bare (110) face of GaAs, surface As atom (bonded to 3 Ga; level with the surface's top heavy atom; one of 6 alike); HSE06 ΔSCF on r²SCAN+rVV10 geometries (remark: its calibration, in a metal, may not carry over); EB(As 3d5/2) (E_vac = 0, calibrated to one experimental line) 45.52 eV
0.5 ML O(3-fold hollow)/Mo(110)-(2×1), As atom (in AsH; bonded to H, and to 3 Mo of the surface) of reacted AsH3 (split into AsH (on Mo) and 2 × H (on Mo)), coverage 0.89 × 10¹⁴ cm⁻²; r²SCAN ΔSCF on r²SCAN+rVV10 geometries (remark: its lab check passed, but had no case like this; its calibration, in a metal, may not carry over; other products may be lower); EB(As 3d5/2) (EF = 0, calibrated to one experimental line) 40.29 eV